First-principles data

[transition-state theory with Eckart tunneling on PBE0-D3(BJ)//ωB97X-D3(BJ)] gas-phase ligand exchange Rh(acac)(cod) + Si2H6 → RhH(cod) + CH3C(O)CHC(CH3)OSiH2SiH3, acac: acetylacetonate, cod: 1,5-cyclooctadiene (remark: not checked against measurements): decadic logarithm of the reaction rate constant in cm³ per molecule per second at 100 °C in the high-pressure limit = -28.1, decadic logarithm of the reaction rate constant in cm³ per molecule per second at 200 °C in the high-pressure limit = -23.8, decadic logarithm of the reaction rate constant in cm³ per molecule per second at 300 °C in the high-pressure limit = -21.8, decadic logarithm of the reaction rate constant in cm³ per molecule per second at 400 °C in the high-pressure limit = -20.7
[transition-state theory with Eckart tunneling on PW6B95-D3(BJ)//ωB97X-D3(BJ)] the gas-phase reaction RuCp2 + Si(OH)3(Si(OH)3) → Ru(Si(OH)3)Cp + Si(OH)3(cyclo[CHCHCHCHCH]), second reactant: a molecular model of an oxygen vacancy, which is an Si-Si bond; surface modeled: silica (remark: not checked against measurements; in ωB97M-V at 300 °C it's limited by the products' separation, so only an upper bound; the new group bends back onto the metal, which a surface may not allow): decadic logarithm of the reaction rate constant in cm³ per molecule per second at 100 °C in the high-pressure limit = -47.3, decadic logarithm of the reaction rate constant in cm³ per molecule per second at 200 °C in the high-pressure limit = -38.8, decadic logarithm of the reaction rate constant in cm³ per molecule per second at 300 °C in the high-pressure limit = -33.3, decadic logarithm of the reaction rate constant in cm³ per molecule per second at 400 °C in the high-pressure limit = -29.5